According to ωB97X-D3(BJ), gaseous BrF5 (name: bromine pentafluoride) has a min. Br-F distance (centre to ligand) of 1.706 Å, a largest Br–F separation between centre and ligand of 1.763 Å, a minimum bond angle θ(F–Br–F) of 84 ° and a widest angle at bromine between two Br–F bonds of 169 °.